First-principles data

Crystal, System, Functional, Result
gas-phase oxidative addition Pt(CH3)2(cod) + SiH2Cl2 → Pt(SiH2Cl)(CH3)2(cod)Cl, "cod: 1,5-cyclooctadiene", ωB97X-D3(BJ), Si···Cl distance for the cleaved bond in the product 3.08 Å; Mayer bond index for the cleaved Si-Cl bond in the product 0.07; Pt-Si distance in the product (new bond) 2.27 Å; Pt–Si Mayer bond order in the product (new bond) 0.88; Pt-Cl distance in the product (new bond) 2.42 Å; Pt–Cl Mayer bond order in the product (new bond) 0.72
TS for the homogeneous vapor-phase exchange of ligands that converts RuHCl(CO)3 and SiH4 into RuH2(CO)3 and SiH3Cl, via the spin-singlet route, ωB97X-D3(BJ), length of the forming Si–Cl bond 2.29 Å; forming-bond Si-Cl Mayer BO 0.70
the transition state of the gas-phase addition Ta((CH3)3CN)(N(CH3)2)3 + SiH2Cl2 → Ta(SiH2ClNC(CH3)3)(N(CH3)2)3Cl, "singlet path, step 2 of 2", ωB97X-D3(BJ), d(Si–Cl) for the bond broken by the reaction 2.25 Å; Si–Cl Mayer BO (bond cleaved in the reaction) 0.73; r_Ta–Cl (bond formed during the reaction) 2.60 Å; Mayer bond order of the Ta–Cl bond formed in the reaction 0.48; r_Si–N (bond formed during the reaction) 1.87 Å; Mayer bond order of the Si–N bond formed in the reaction 0.80
gas-phase reaction SiHCl2OCH3 + CH3OH → SiHCl(OCH3)2 + HCl, -, ωB97X-D3(BJ), r(Si–Cl) of the reacting bond in the first reactant 2.04 Å; Mayer bond order (MBO) of the reactive Si–Cl bond in the first reactant 1.17; net charge on the Si atom in reactant 1 by Hirshfeld partitioning 0.41 e; d(H–O) of the reacting bond in the second reactant 0.96 Å; BO_Mayer(H–O) of the reacting bond in reactant 2 0.98
homogeneous gas reaction OsO4 + SiH2Cl2 → OsO3(SiH2ClO)Cl (addition route), -, ωB97X-D3(BJ), Si···Cl distance for the cleaved bond in the product 3.02 Å; Mayer bond index for the cleaved Si-Cl bond in the product 0.08; Os-Cl distance in the product (new bond) 2.34 Å; Os–Cl Mayer bond order in the product (new bond) 0.87; Si-O distance in the product (new bond) 1.65 Å; Si–O Mayer bond order in the product (new bond) 1.02
gas-phase protonolysis TS for SiHCl2F + HF → SiHClF2 + HCl, via the spin-singlet route, ωB97X-D3(BJ), r(Si–Cl) for the bond being broken 2.34 Å; breaking-bond Si-Cl MBO 0.74; r(H–F) for the bond being broken 1.05 Å; breaking-bond H-F MBO 0.61; length of the forming Si–F bond 1.89 Å; forming-bond Si-F Mayer BO 0.57
the transition state of the gas-phase oxidative addition Rh(hfac)(CO)2 + SiH2Cl2 → Rh(SiH2Cl)(hfac)Cl(CO)2, singlet path; hfac: hexafluoroacetylacetonate, ωB97X-D3(BJ), r(Si–Cl) for the bond being broken 2.25 Å; breaking-bond Si-Cl MBO 0.72; length of the forming Rh–Si bond 2.53 Å; forming-bond Rh-Si Mayer BO 0.52; length of the forming Rh–Cl bond 2.41 Å; forming-bond Rh-Cl Mayer BO 0.57